DFT results

[r²SCAN+rVV10] AcI2F (R3m): average Bader volume per Ac atom = 23.3 Å3, average Bader volume per I atom = 48.5 Å3, average Bader volume per F atom = 13.2 Å3
[r2SCAN] In2HfF6 (P-3m1): electron band mass = 0.66 m0
[r2SCAN] ZnSnAsP (R3m, no. 160): shear modulus μ = 36.2 GPa, elastic modulus (E) = 90.9 GPa, ν = 0.26, ρ_calc = 5.02 g/cm^3, modulus of hydrostatic compression = 61.8 GPa, universal anisotropy factor AU = 0.63
[r2SCAN] LaAl2C2 (P-3m1): bulk modulus K = 142 GPa
[r2SCAN] KGaCr2O8 (C2/m, no. 12): mean Bader effective charge QB of K = 0.91 e, mean Bader effective charge QB of Ga = 2.10 e, mean Bader effective charge QB of Cr = 2.22 e, mean Bader effective charge QB of O = -0.93 e
[r2SCAN] Cu2MgSnSe4 (copper magnesium tin selenide) (Pmn21, no. 31): Vzz(Cu) = -1.50 ×10²¹ V/m², EFG asymmetry parameter η at the Cu site = 0.57, Cu NQCC (absolute value) = 7.97 MHz, highest Cu NQR frequency = 4.19 MHz, Vzz(Mg) = 0.068 ×10²¹ V/m², EFG asymmetry parameter η at the Mg site = 0.42
[r2SCAN] Li4Y3SbSe8 (R-3m, no. 166): enthalpy of formation = -1.64 eV per atom
[HSE06] Cs2AgCl5 (I4mm, no. 107): theoretical smallest direct gap = 1.27 eV, theoretical energy gap including spin-orbit interaction = 1.03 eV
[r²SCAN+rVV10] YSnOSe2 (P4/nmm, no. 129), 119Sn Mössbauer spectrum: Sn Mössbauer isomer shift with respect to CaSnO3 or SnO2 = 2.49 mm/s, quadrupole splitting (QS) at the Sn site = 1.09 mm/s, Vzz(Sn) = -13.2 ×10²¹ V/m², EFG asymmetry parameter η at the Sn site = 0.00
[r2SCAN] Ba3SrMg (C2/m, no. 12): number of electrons in occupied 5p states per Ba atom = 6.0, barium 5p band centre (filled states only, Fermi level at zero) = -14.56 eV
[r²SCAN+rVV10] KAsSeS (Cc, no. 9): number of electrons in occupied 3p states per K atom = 6.0, mean energy of the filled potassium 3p states measured from the valence band edge = -12.78 eV, number of electrons in occupied 4s states per As atom = 1.8, mean energy of the filled arsenic 4s states measured from the valence band edge = -10.33 eV, number of electrons in occupied 4p states per As atom = 2.9, number of electrons in occupied 4p states per Se atom = 4.5
[r2SCAN] V3Co7 (C2/m, no. 12): V–Co nearest-neighbor distance = 2.39 Å, shortest Co–Co distance = 2.47 Å